Simulation summary

Within RPBE//r²SCAN+rVV10, the reaction O-SiH2(NEt2)* + H2O → O-SiH2(OH)* + HNEt2 (co-reactant's ligand exchange; following O-H* + SiH2(NEt2)2 → O-SiH2(NEt2)* + HNEt2; the grafted Si is bonded to one O of the surface) on hydroxylated α-Al2O3(0001), with 15.3 bridging OH per nm² (1.37 nm² cell) (remark: not checked against measurements) is found to have a binding energy of the reactant to the surface (negative if bound) of -0.21 eV, an E_rxn (non-interacting reactants to non-interacting products) of -0.85 eV, a net energy change from isolated reactants to isolated products at the most favorable site examined of -0.93 eV, a ΔE (separated reactants → adsorbed products, before desorption) of -0.49 eV and a desorption energy of the gas-phase product of -0.36 eV.

Within r²SCAN ΔSCF on r²SCAN+rVV10 geometries, a Cl atom (bonded to 3 Cu of the surface) of the adsorbed product of the step WCl5 → WCl4* + Cl* on adsorbate-free Cu(111) (coverage 1.14 per nm²) (remark: its lab check passed, but had no case like this; may be in another magnetic state; the product may have lower forms) is found to have a Cl 2p3/2 core-level binding energy relative to E_F (calibrated against one experimental peak) of 197.94 eV.

W on the Ga site in monoclinic gallium sesquioxide (octahedral Ga site, charge +2, 1 unpaired electron, no free-carrier scattering, averaged over directions) was studied in r²SCAN + T-matrix and Boltzmann transport (remark: this method missed its lab check on dopants that give free carriers; the defect's scattering is probably a little low; leaves out scattering by the defect's spin or reorientation), where its κ_L at 300 K with 1 × 10¹⁷ defects/cm³ equals 18.7 W m-1 K-1, its 300 K lattice thermal conductivity at a defect density of 1E18 cm-3 equals 18.7 W m-1 K-1, its phonon contribution to the thermal conductivity at 300 K with 1 × 10¹⁹ defects per cm³ equals 18.0 W m-1 K-1, its phonon thermal conductivity at 300 K and a defect density of 1 × 10²⁰ cm⁻³ equals 14.4 W m-1 K-1 and its k_L (300 K, defect conc. 1e21 cm⁻³) equals 7.65 W m-1 K-1.

the dissociation of adsorbed CNH₂ into adsorbed CNH and H on Pt(111) was studied in harmonic transition-state theory on r²SCAN+rVV10//rev-vdW-DF2 (remark: the same calculation in rev-vdW-DF2 missed its lab check on barriers), where its 200 °C forward rate constant, log10(k/s⁻¹) equals -0.7, its 300 °C forward rate constant, log10(k/s⁻¹) equals 1.6, its 400 °C forward rate constant, log10(k/s⁻¹) equals 3.2 and its log10 of the reverse rate coefficient in s⁻¹ per surface site at 300 °C, for unit coverages of the reacting species equals 4.8.

The O-Zn pair (O_N–Zn_Al) in 2H-aluminium nitride (charge +1, spin 1/2, about Cs symmetry, nucleus: N with 4 Al at 1.89 Å, 2.95 Å from the atom with the most spin, mean of 2 alike) was studied in DD-PBE0 on HSE06 geometries, where its ¹⁴N isotropic hyperfine coupling constant equals 1.86 MHz, its nitrogen-14 anisotropic hyperfine parameter (A∥ − a)/2 equals 2.47 MHz, its ¹⁴N nuclear quadrupole coupling constant equals 0.32 MHz and its spin density integrated over the atom's Voronoi cell equals 0.044 electrons.

Within r²SCAN ΔSCF, a Ti atom (bonded to 4 N at 2.05 to 2.13 Å and 2 O at 2.14 to 2.21 Å; bonded to the added N; in the electrode's outer plane that the polarization points towards) at N on O's site (1.5 Å outside the electrode's outer plane that the polarization points towards) in a stack of orthorhombic Hf₀.₅Zr₀.₅O₂ sandwiched between two TiN(111) electrodes with 5.6 extra O/nm² (remark: atoms' shifts narrowly missed their lab check; one small model of the interface; the oxide has a head-to-head domain wall) is found to have a Fermi-level-referenced Ti 2p3/2 binding energy (calibrated with one measured line) of 454.86 eV and an E_B(Ti 2p) − mean E_B(Ti 2p, defect-free electrode interior) of -0.30 eV.

Within HSE06 on r²SCAN geometries, an O atom (bonded to 3 In and 1 Zn; 2.89 Å from the defect) at an O vacancy holding one H (charge +1; as H on metal; the missing O was bonded to 2 In and 2 Zn; nearest metals Zn at 1.8 Å, In at 2.2 Å, In at 2.2 Å, Zn at 2.9 Å and Zn at 3.5 Å) in amorphous In-Ga-Zn-O (In:Ga:Zn = 5:1:3) (remark: such values missed their lab check; a learned potential made the glass) is found to have a ¹⁷O NMR quadrupolar coupling parameter C_Q of -2.27 MHz.

Within r²SCAN+rVV10, the band of the Si-O stretch of OH bonded to Si (2 modes per cell) at the reacting site before the step O-Ru(C5H5)* + H2O → O-Ru(OH)* + CpH (earlier: RuCp2 binds at O-H and loses Cp as CpH) on (101)-oriented alpha-cristobalite SiO₂ with 4.9 Q3 Si-OH surface sites per nm² (1.6 nm² cell) (remark: such values missed their lab check in r2SCAN+rVV10) is found to have a minimum harmonic wavenumber among the band's modes of 910 cm^-1 and a ν̃_harm of the band's highest-wavenumber component of 928 cm^-1.

Within HSE06 on r²SCAN geometries, an In atom (bonded to 5 O; to 6 O without the defect; 2.57 Å from the defect) at interstitial H (charge +1; as a hydroxyl; nearest metals Zn at 2.6 Å, In at 2.6 Å, Ga at 2.6 Å, In at 2.7 Å and Zn at 2.8 Å) in amorphous InGaZnO4 (remark: such values missed their lab check, which had only other elements; a learned potential made the glass; includes a lasting rearrangement of the glass) is found to have a ¹¹⁵In NQCC (C_Q) of -243 MHz.

the reaction CH₃CH₂I* → C₂H₅* + I* on Ru(0001) precovered with 1.3 COD per nm² (1.59 nm² cell, cod: 1,5-cyclooctadiene) was studied in optB88-vdW//rev-vdW-DF2 (remark: not checked against measurements), where its Δ_rE for separately adsorbed species equals -1.51 eV.

gaseous CoF(iPr-amd)⁻ (triplet, anion of: (N,N'-diisopropylacetamidinato)fluorocobalt) was studied in ωB97X-D3(BJ), where its ZPE correction equals 6.672 eV.

A surface Hf atom (bonded to 6 O, and to Cl of the adsorbate; 1.1 Å below the adsorbate-free surface's top heavy atom; one of 2 alike) beside intact adsorbed AlCl3 on bare monoclinic-phase HfO₂ (-111) substrate (coverage 0.76 per nm²) was studied in r²SCAN on r²SCAN+rVV10 geometries, where its Hf Bader charge (ground state) equals 2.64 e and its Bader charge of Hf with the core hole (hole charge included) equals 2.77 e.

B at an interstitial site in wurtzite gallium mononitride (P6₃mc) (charge +1, no free-carrier scattering, 1e20 defects/cm³) was studied in HSE06 (partly with r²SCAN force constants) + T-matrix and Boltzmann transport (remark: the same calculation in r2SCAN missed its lab check on dopants that give free carriers; the defect's scattering is probably a little low), where its mode-averaged phonon-defect scattering rate at ν = 1 THz equals 0.089 ns⁻¹, its mode-averaged phonon-defect scattering rate at ν = 1.5 THz equals 0.51 ns⁻¹, its mode-averaged phonon-defect scattering rate at ν = 2 THz equals 2.0 ns⁻¹, its mode-averaged phonon-defect scattering rate at ν = 3 THz equals 23 ns⁻¹, its mode-averaged phonon-defect scattering rate at ν = 4 THz equals 130 ns⁻¹ and its mode-averaged phonon-defect scattering rate at ν = 6 THz equals 54 ns⁻¹.

Within rev-vdW-DF2//r²SCAN+rVV10, the reaction H2O(g) + Cl* → OH* + HCl(g) (exchange with a surface group; the molecule's H atom bonds to the surface group's Cl atom, and the rest of the molecule stays on the surface) at a surface In atom on otherwise H-terminated InN(0001) (H on three top atoms in four, a neighbouring In bears H, 1.30 nm² cell) (remark: not checked against measurements) is found to have an E_ads of the unreacted molecule (negative = bound) of -1.20 eV and a reaction energy with both reactants and products at infinite separation of 0.67 eV.

Within RPBE//rev-vdW-DF2, the reaction Ni(CH2CHCH2)(Cp)* → Ni(CH2CHCH2)* + (Cp)* on Ni/Si-terminated NiSi(010) (axes b < a < c) is found to have an E_TS relative to the gas-phase reactant of -0.46 eV.

Within harmonic transition-state theory on r²SCAN+rVV10//rev-vdW-DF2, the loss of one O atom from adsorbed MoO₂F₂ to the Mo(110) surface, leaving MoOF₂* and O*, at a CH₃ precoverage of 7.1 per nm² (1.12 nm² cell) (remark: the same calculation in rev-vdW-DF2 missed its lab check on clean surfaces' barriers; may be too fast, as any rise to the separated fragments isn't counted) is found to have a 200 °C forward rate constant, log10(k/s⁻¹) of 3.6, a 300 °C forward rate constant, log10(k/s⁻¹) of 5.3, a 400 °C forward rate constant, log10(k/s⁻¹) of 6.5 and a base-10 logarithm of the reaction probability per incident gas molecule at 300 °C, if not blocked by the layer of 0.0.